| Formula | Case | Method | Remark | Gibbs free energy increase at 25 °C between the two points that define the ωB97M-V barrier [kJ/mol] |
|---|---|---|---|---|
| OH⁻ attack on a Si(NH2)3-N(CH3)SiH3 cluster representing SiCN with Si–N bond rupture in aqueous medium | extra explicit waters: 3, etchant: 1 M, mechanism: associative | B3LYP-D4/C-PCM | this method missed its lab check; ωB97M-V's Si-N barriers are far below those from measured etch rates | 76.5 |
| cleavage of the Zr–O bond by HF in water for the ZrF3-OZr(OH)3 cluster model of ZrO2 | explicit solvation by 3 further H2O, 1 mol dm⁻³ etchant, mechanism in which the metal first coordinates the new ligand | B3LYP-D4/C-PCM | this method missed its lab check; another path, with a much lower barrier, may be taken instead; the metal has fewer neighbors than in many solids, so may react far more easily than its film; the metal may hold too few waters; ωB97M-V's barriers on metals are below measured ones; forms with a further bridge, which can be much lower, were left out | 55.3 |
| aqueous oxidation of the Si-H bond of Si(OSiH3)(SiH3)(OH)-H (a cluster model of silicon with oxygen) by H2O2 | explicit solvation by 3 extra waters, 1 molar etchant, oxidation in more than one elementary step | B3LYP-D4/C-PCM | this method missed its lab check | 99.6 |
| oxidative attack by aqueous peroxyacetic acid on the Ge–H bond of the Ge model cluster GeH2(GeH3)-H | 3 additional explicit water molecules, 1 M etchant, single-step oxidation | B3LYP-D4/C-PCM | this method missed its lab check; B3LYP-D4 and ωB97M-V disagree, so the saddle may be misplaced; ωB97M-V's barriers for Ge and SiGe are far above those from measured etch rates | 90.3 |
| Al-O bond-breaking reaction in wet etching of Al silicate by aqueous H3PO4 (cluster model Al(OH)2(H2O)-OSi(OH)3) | explicit solvation by 3 further H2O, 1 mol dm⁻³ etchant, mechanism in which the metal first coordinates the new ligand | B3LYP-D4/C-PCM | this method missed its lab check; the metal has fewer neighbors than in many solids, so may react far more easily than its film; the metal may hold too few waters; ωB97M-V's barriers on metals are below measured ones; forms with a further bridge, which can be much lower, were left out | 36.6 |
| aqueous cleavage of the Si-Si bond of SiH(OH)-SiH2 in the ring SiH(OH)(SiH2)3 (a cluster model of amorphous silicon) by water | direct mechanism in pure water, no adduct, 3 extra explicit H2O | B3LYP-D4/C-PCM | this method missed its lab check | 72.4 |
| cleavage of the Ge–Sn bond by HF in water for the GeH2(OH)-SnH3 cluster model of GeSn | extra explicit waters: 3, etchant: 1 M, mechanism: associative | B3LYP-D4/C-PCM | this method missed its lab check | 117.1 |
| Al–O bond rupture by aqueous H3PO4 attack on aluminum silicate modeled as the [Al(OH)3–OSi(OH)3]⁻ cluster | explicit solvation by 3 further H2O, 1 mol dm⁻³ etchant, mechanism in which the metal first coordinates the new ligand | B3LYP-D4/C-PCM | this method missed its lab check; the metal has fewer neighbors than in many solids, so may react far more easily than its film; the metal may hold too few waters; ωB97M-V's barriers on metals are below measured ones; forms with a further bridge, which can be much lower, were left out | 49.8 |
| aqueous oxidation of the Si-Ge bond of Si(GeH3)(OH)2-GeH3 (a cluster model of SiGe) by peracetic acid with HF | 1 mol dm⁻³ preassociated etchant, 3 further water molecules treated explicitly, oxidation in more than one elementary step | B3LYP-D4/C-PCM | this method missed its lab check; ωB97M-V's barriers for Ge and SiGe are far above those from measured etch rates | 67.8 |